At the r2SCAN+SOC level, RbLiTl2Cl8 (rubidium lithium thallium chloride) (R32, rhombohedral) shows a valence-band spin splitting of 14 meV, a valence-band spin-splitting strength αv of 0.13 eV Å and a magnitude of the conduction-band spin splitting of 0.00 meV. At the r2SCAN+SOC level, C24H20Br2O6 (P-1) shows a valence-band spin splitting of 0.00 meV, a valence-band spin-splitting strength αv of 0.00 eV Å, a magnitude of the conduction-band spin splitting of 0.00 meV and a spin-splitting strength α in the conduction band of 0.00 eV Å. At the r2SCAN+SOC level, Ce4HfO10 (cerium hafnium oxide) (R-3m, rhombohedral) shows a valence-band spin splitting of 0.00 meV, a valence-band spin-splitting strength αv of 0.00 eV Å, a magnitude of the conduction-band spin splitting of 0.00 meV and a spin-splitting strength α in the conduction band of 0.00 eV Å. At the r2SCAN+SOC level, C22H13F (P21, monoclinic) shows a valence-band spin splitting of 0.00 meV and a magnitude of the conduction-band spin splitting of 0.00 meV. According to r2SCAN+SOC, CaBi2Se4 (R-3m) has a valence-band spin splitting of 0.00 meV, a valence-band spin-splitting strength αv of 0.00 eV Å, a magnitude of the conduction-band spin splitting of 0.00 meV and a spin-splitting strength α in the conduction band of 0.00 eV Å. At the r2SCAN+SOC level, Ca2MgBi2 (Cmc21) shows a valence-band spin splitting of 18 meV, a valence-band spin-splitting strength αv of 0.82 eV Å, a magnitude of the conduction-band spin splitting of 0.00 meV and a spin-splitting strength α in the conduction band of 0.18 eV Å. According to r2SCAN+SOC, NaPb2IO6 (Fm-3m, cubic) has a valence-band spin splitting of 0.00 meV, a valence-band spin-splitting strength αv of 0.00 eV Å, a magnitude of the conduction-band spin splitting of 0.00 meV and a spin-splitting strength α in the conduction band of 0.00 eV Å. According to r2SCAN+SOC, Cs2Ge3Br8 (C2/m, monoclinic) has a valence-band spin splitting of 0.00 meV, a valence-band spin-splitting strength αv of 0.00 eV Å, a magnitude of the conduction-band spin splitting of 0.00 meV and a spin-splitting strength α in the conduction band of 0.00 eV Å. At the r2SCAN+SOC level, Sr2Ac3PaN6 (strontium actinium protactinium nitride) (C2/m, monoclinic) shows a valence-band spin splitting of 0.00 meV, a valence-band spin-splitting strength αv of 0.00 eV Å, a magnitude of the conduction-band spin splitting of 0.00 meV and a spin-splitting strength α in the conduction band of 0.00 eV Å. According to r2SCAN+SOC, Rb2ZnSnF6 (rubidium zinc tin fluoride) (Fm-3m, cubic) has a valence-band spin splitting of 0.00 meV, a valence-band spin-splitting strength αv of 0.00 eV Å, a magnitude of the conduction-band spin splitting of 0.00 meV and a spin-splitting strength α in the conduction band of 0.00 eV Å. At the r2SCAN+SOC level, Sr4SiP4 (P-43n) shows a valence-band spin splitting of 0.00 meV and a magnitude of the conduction-band spin splitting of 0.00 meV. At the r2SCAN+SOC level, SrPb5S6 (C2/m) shows a valence-band spin splitting of 0.00 meV, a valence-band spin-splitting strength αv of 0.00 eV Å, a magnitude of the conduction-band spin splitting of 0.00 meV and a spin-splitting strength α in the conduction band of 0.00 eV Å. At the r2SCAN+SOC level, KInZrCl6 (P-31c) shows a valence-band spin splitting of 0.00 meV, a valence-band spin-splitting strength αv of 0.00 eV Å, a magnitude of the conduction-band spin splitting of 0.00 meV and a spin-splitting strength α in the conduction band of 0.00 eV Å. According to r2SCAN+SOC, C17H12O3S (P21, monoclinic) has a valence-band spin splitting of 1 meV and a magnitude of the conduction-band spin splitting of 0.00 meV. At the r2SCAN+SOC level, Rb2KF3 (Immm) shows a valence-band spin splitting of 0.00 meV, a valence-band spin-splitting strength αv of 0.00 eV Å, a magnitude of the conduction-band spin splitting of 0.00 meV and a spin-splitting strength α in the conduction band of 0.00 eV Å. At the r2SCAN+SOC level, AgIn(SeO4)2 (R-3, rhombohedral) shows a valence-band spin splitting of 0.00 meV, a valence-band spin-splitting strength αv of 0.00 eV Å, a magnitude of the conduction-band spin splitting of 0.00 meV and a spin-splitting strength α in the conduction band of 0.00 eV Å. At the r2SCAN+SOC level, SrCaAg2As2 (strontium calcium silver arsenide) (P-3m1, trigonal) shows a valence-band spin splitting of 0.00 meV, a valence-band spin-splitting strength αv of 0.00 eV Å, a magnitude of the conduction-band spin splitting of 0.00 meV and a spin-splitting strength α in the conduction band of 0.00 eV Å. At the r2SCAN+SOC level, C4H24B2MgN4 (P21212) shows a valence-band spin splitting of 0.00 meV and a magnitude of the conduction-band spin splitting of 0.00 meV. At the r2SCAN+SOC level, Ba3Zr2Se7 (barium zirconium selenide) (I4/mmm, tetragonal) shows a valence-band spin splitting of 0.00 meV, a valence-band spin-splitting strength αv of 0.00 eV Å, a magnitude of the conduction-band spin splitting of 0.00 meV and a spin-splitting strength α in the conduction band of 0.00 eV Å. According to r2SCAN+SOC, TlGaI4 (thallium gallium iodide) (P21/c, monoclinic) has a valence-band spin splitting of 0.00 meV, a valence-band spin-splitting strength αv of 0.00 eV Å, a magnitude of the conduction-band spin splitting of 0.00 meV and a spin-splitting strength α in the conduction band of 0.00 eV Å. According to r2SCAN+SOC, Ca2InTaO6 (calcium indium tantalum oxide) (C2/m, monoclinic) has a valence-band spin splitting of 0.00 meV, a valence-band spin-splitting strength αv of 0.00 eV Å, a magnitude of the conduction-band spin splitting of 0.00 meV and a spin-splitting strength α in the conduction band of 0.00 eV Å. At the r2SCAN+SOC level, Tl2TiS3 (thallium titanium sulfide) (P21/m, monoclinic) shows a valence-band spin splitting of 0.00 meV, a valence-band spin-splitting strength αv of 0.00 eV Å, a magnitude of the conduction-band spin splitting of 0.00 meV and a spin-splitting strength α in the conduction band of 0.00 eV Å. At the r2SCAN+SOC level, CaMgAsI (R-3m, rhombohedral) shows a valence-band spin splitting of 0.00 meV, a valence-band spin-splitting strength αv of 0.00 eV Å, a magnitude of the conduction-band spin splitting of 0.00 meV and a spin-splitting strength α in the conduction band of 0.00 eV Å. At the r2SCAN+SOC level, Na6CrP4 (sodium chromium phosphide) (P63mc, hexagonal) shows a valence-band spin splitting of 0.00 meV and a magnitude of the conduction-band spin splitting of 0.00 meV.